First-principles data

When the band of the skeletal bend at CH bonded to two C and N (mixed with the rock of CH3 bonded to C; the 2nd highest in wavenumber of 3 such; one mode per cell) at the reacting site after the step SiH3(NiPr2) → SiH3* + NiPr2* on uncovered (0001) face of ruthenium (simulation cell of 1.0 nm²) is calculated with PBEsol (remark: such values missed their lab check in r2SCAN+rVV10; the product may have lower forms), the harmonic frequency is 353 cm⁻¹.
We ran harmonic transition-state theory on RPBE//rev-vdW-DF2 on the reaction ZnF2* → ZnF* + F* on Pt(111) and found that its log10(kf/s⁻¹) at 200 °C is 9.6, its log10(kf/s⁻¹) at 300 °C is 10.1, its log10(kf/s⁻¹) at 400 °C is 10.4, its log10 of the reverse rate constant in s⁻¹ at 300 °C, per site at unit coverages is 11.1 and its common logarithm of the reaction probability per molecule striking the surface from the gas at 300 °C is -1.3.